Calculated properties

SnCuO2 (tin copper oxide) in P4mm, two-dimensional structure, number of layers: 2 / PBE+D3 (remark: doubtful) / E_vac − EF 5.2 eV
TaW intermetallic in Cmmm, (100) surface plane, t_film = 9.7 Å / PBEsol / E_vac − EF 4.1 eV
PbGa2GeTe2 in C2/m, sheet, 2 layers / LDA / E_vac − EF 4.4 eV
K in Im-3m, (110) surface, 14.9 Å film / PBE / E_vac − EF 2.4 eV; vs experiment: work function = 2.39 eV (single crystal, (110) face)
Fe2PtPd intermetallic in I4/mmm, (100) surface plane, t_film = 5.7 Å / r2SCAN+rVV10 / E_vac − EF 4.8 eV
MoReSe4 in Cm, sheet, 2 layers / rSCAN / E_vac − EF 4.4 eV
ZrAgZnC2 (zirconium silver zinc carbide) in I-4m2, (100) surface plane, t_film = 8.1 Å / revPBE (remark: doubtful) / E_vac − EF 4.0 eV
fcc cobalt metal(111) slab, t_film = 6.0 Å / WC / E_vac − EF 3.9 eV; vs experiment: Co (fcc, Fm-3m): work function = 5 eV
TiWC (titanium tungsten carbide) in P3m1, (11-20) surface plane, t_film = 4.5 Å / PBEsol / E_vac − EF 3.7 eV
Li2AgP (lithium silver phosphide) in P6_3/mmc, (0001) surface plane, t_film = 7.7 Å / PBEsol / E_vac − EF 1.9 eV
RuCu2Al6 intermetallic in P-3m1, (10-10) surface plane, t_film = 14.1 Å / r2SCAN / E_vac − EF 4.5 eV
WMo6 intermetallic in C2/m, (110) surface plane, t_film = 4.3 Å / PBEsol / E_vac − EF 4.4 eV
W2MoSi6 (tungsten molybdenum silicide) in C222, (001) surface plane, t_film = 13.2 Å / SCAN / E_vac − EF 4.3 eV
VPt3 intermetallic in Pm-3m, (111) surface plane, t_film = 11.3 Å / PBE / E_vac − EF 5.2 eV
LiSn in P2/m, (110) surface, 5.4 Å film / PBE / E_vac − EF 3.7 eV
Al2Cu intermetallic, (101) thin film, approximately 10 Å thick, with Pt on the outermost Cu sites / PBE / E_vac − EF 4.6 eV